A neutral Cr-on-Ni antisite defect in Cr$_{2}$NiB$_{2}$ [P4/mbm, tetragonal] (40-atom cell, chemical potentials of the pure elements) was studied in PBEsol, where its E$_{f}$ equals -0.21 eV.
Within PBEsol, a neutral Ga monovacancy (site 2 of 6) in Ga$_{6}$Al$_{2}$N$_{5}$P$_{3}$ [Pm, monoclinic] (32-atom cell, chemical potentials of the pure elements) (remark: doubtful) is found to have an E$_{f}$ of 5.13 eV.
A neutral S-on-Se antisite defect (next to 4 Zn) in Cd$_{2}$Zn$_{3}$S$_{2}$Se$_{3}$ [Cm, monoclinic] (30-atom cell, chemical potentials of the pure elements) was studied in PBEsol, where its E$_{f}$ equals -0.22 eV.
A neutral Ge-on-Sn antisite defect in La$_{2}$Cu$_{2}$GeSn [P$\bar{6}$m2, hexagonal] (24-atom cell, chemical potentials of the pure elements) was studied in r2SCAN, where its E$_{f}$ equals -0.26 eV.
Within r²SCAN-L, a neutral Nb-on-Ge antisite in ZrNbCGe [P-3m1] (32-atom cell, from the pure elements) (remark: doubtful: it includes the strain energy of another functional's geometry) is found to have an E$_{f}$ of 2.61 eV.
Within HSE06, a neutral C interstitial defect in MoCr$_{2}$ [P6$_{3}$/mmc, hexagonal] (Cr-rich case, periodic cell with 36 atoms) (remark: doubtful: it includes the strain energy of another functional's geometry) is found to have an E$_{f}$ of -0.34 eV.
A neutral Zn-on-Ni antisite defect (next to 10 Ni and 2 Zn) in Ni$_{7}$Zn [Fm$\bar{3}$m, cubic] (Ni-rich case, periodic cell with 32 atoms) was studied in PBEsol, where its E$_{f}$ equals 0.23 eV.
A neutral S interstitial in Sn$_{4}$Ge$_{2}$S$_{3}$Te$_{3}$ [Pm, monoclinic] (24-atom cell, chemical potentials of the pure elements) was studied in r²SCAN+SOC (remark: doubtful: it includes the strain energy of another functional's geometry), where its E$_{f}$ equals 0.62 eV.
A neutral H interstitial defect in Y$_{8}$Sn$_{5}$Bi [I$\bar{4}$, tetragonal] (28-atom cell, chemical potentials of the pure elements) was studied in vdW-DF3-opt2 (remark: doubtful: it includes the strain energy of another functional's geometry), where its E$_{f}$ equals -0.43 eV.
A neutral Ca monovacancy (site 1 of 2) in KCa$_{2}$O$_{6}$I [R3, rhombohedral] (40-atom cell, chemical potentials of the pure elements) was studied in BLYP (remark: doubtful: it includes the strain energy of another functional's geometry), where its E$_{f}$ equals 9.04 eV.
Within SevenNet-l3i5 (machine-learned potential), a neutral Ca vacancy in CaMn2NAs [Cmcm] (30-atom cell, from the pure elements) is found to have an E$_{f}$ of 3.76 eV.
A neutral Te monovacancy in La$_{4}$PoTe$_{3}$ [Pm$\bar{3}$m, cubic] (32-atom cell, chemical potentials of the pure elements) was studied in r²SCAN+SOC (remark: doubtful: it includes the strain energy of another functional's geometry), where its E$_{f}$ equals 4.48 eV.